Computed values

We ran diffusion Monte Carlo on cohesion (with LDA's fixed nodes) on LiBeP (P4/nmm, tetragonal) and found that its cohesive energy by diffusion Monte Carlo is 3.41 eV per atom.